First-principles data

zinc-blende silicon carbide, substitutional Ge impurity at the C site (Ge<sub>C</sub>), charge state 0, 1×10²⁰ defects per cm³ by r²SCAN + T-matrix and Boltzmann transport (remark: this method missed its lab check) → mean phonon-defect scattering rate τ⁻¹ at 2 THz from the mass perturbation V<sub>M</sub> alone 0.35 ns⁻¹, mean phonon-defect scattering rate τ⁻¹ at 3 THz from the mass perturbation V<sub>M</sub> alone 2.3 ns⁻¹, mean phonon-defect scattering rate τ⁻¹ at 4 THz from the mass perturbation V<sub>M</sub> alone 11 ns⁻¹, mean phonon-defect scattering rate τ⁻¹ at 6 THz from the mass perturbation V<sub>M</sub> alone 190 ns⁻¹, mean phonon-defect scattering rate τ⁻¹ at 8 THz from the mass perturbation V<sub>M</sub> alone 120 ns⁻¹, mean phonon-defect scattering rate τ⁻¹ at 12 THz from the mass perturbation V<sub>M</sub> alone 59 ns⁻¹
diamond (carbon), Mo at a substitutional site (Mo<sub>C</sub>), 1 × 10²⁰ cm⁻³ defects in the +1 charge state, 1 unpaired electron each, excluding scattering by free carriers by HSE06 (partly with r²SCAN force constants) + T-matrix and Boltzmann transport (remark: the same calculation in r2SCAN missed its lab check on dopants that give free carriers; leaves out scattering by the defect's spin or reorientation; rough, as its electronic state depends on the k-points) → mean phonon-defect scattering rate τ⁻¹ at 4 THz from the mass perturbation V<sub>M</sub> alone 3.1 ns⁻¹, mean phonon-defect scattering rate τ⁻¹ at 6 THz from the mass perturbation V<sub>M</sub> alone 35 ns⁻¹, mean phonon-defect scattering rate τ⁻¹ at 8 THz from the mass perturbation V<sub>M</sub> alone 540 ns⁻¹, mean phonon-defect scattering rate τ⁻¹ at 12 THz from the mass perturbation V<sub>M</sub> alone 150 ns⁻¹, mean phonon-defect scattering rate τ⁻¹ at 16 THz from the mass perturbation V<sub>M</sub> alone 67 ns⁻¹, mean phonon-defect scattering rate τ⁻¹ at 24 THz from the mass perturbation V<sub>M</sub> alone 75 ns⁻¹
zinc-blende aluminum arsenide (space group F-43m), substitutional Sn impurity at the Al site (Sn<sub>Al</sub>), net charge +1 per defect, number density 1 x 10^20/cm^3, scattering by free charge carriers excluded by HSE06 (partly with r²SCAN force constants) + T-matrix and Boltzmann transport (remark: the same calculation in r2SCAN missed its lab check on dopants that give free carriers) → mean phonon-defect scattering rate τ⁻¹ at 0.5 THz from the mass perturbation V<sub>M</sub> alone 0.025 ns⁻¹, mean phonon-defect scattering rate τ⁻¹ at 1 THz from the mass perturbation V<sub>M</sub> alone 0.54 ns⁻¹, mean phonon-defect scattering rate τ⁻¹ at 1.5 THz from the mass perturbation V<sub>M</sub> alone 5.2 ns⁻¹, mean phonon-defect scattering rate τ⁻¹ at 2 THz from the mass perturbation V<sub>M</sub> alone 53 ns⁻¹, mean phonon-defect scattering rate τ⁻¹ at 3 THz from the mass perturbation V<sub>M</sub> alone 43 ns⁻¹, mean phonon-defect scattering rate τ⁻¹ at 4 THz from the mass perturbation V<sub>M</sub> alone 30 ns⁻¹
zinc-blende GeSi (space group F-43m), substitutional Be impurity at the Ge site (Be<sub>Ge</sub>), ordered cell, defect charge -2, defect density 1e20 cm⁻³, scattering by free carriers not included by r²SCAN + T-matrix and Boltzmann transport (remark: this method missed its lab check on dopants that give free carriers; the real, disordered material conducts heat much less well) → mean phonon-defect scattering rate τ⁻¹ at 0.5 THz from the mass perturbation V<sub>M</sub> alone 0.0072 ns⁻¹, mean phonon-defect scattering rate τ⁻¹ at 1 THz from the mass perturbation V<sub>M</sub> alone 0.11 ns⁻¹, mean phonon-defect scattering rate τ⁻¹ at 1.5 THz from the mass perturbation V<sub>M</sub> alone 0.57 ns⁻¹, mean phonon-defect scattering rate τ⁻¹ at 2 THz from the mass perturbation V<sub>M</sub> alone 1.9 ns⁻¹, mean phonon-defect scattering rate τ⁻¹ at 3 THz from the mass perturbation V<sub>M</sub> alone 15 ns⁻¹, mean phonon-defect scattering rate τ⁻¹ at 4 THz from the mass perturbation V<sub>M</sub> alone 59 ns⁻¹